When the band of the O-C stretch of CH2 bonded to C and O (the highest in wavenumber of 3 such; one mode per cell) at the reacting site after the step O-H* + Hf(OEt)4 → O-Hf(OEt)3* + EtOH on α-cristobalite SiO2(101) with 4.9 single silanols per nm² (1.6 nm² cell) is calculated with GGA-PBEsol (remark: such values missed their lab check in r2SCAN+rVV10; the product may have lower forms), the harmonic vibrational wavenumber ν̃ is 1193 cm-1.